Computed values

compound	system	theory	remark	solution energy (against a free Ga atom) [eV]
one additional Ga atom in an amorphous SiO₂ network carrying one OH group per six Si atoms	q = +1, midgap Fermi level, mean over the most stable site in each supercell	HSE06 on r²SCAN geometries	not checked against measurements; the glass is a bond-switching model	-2.37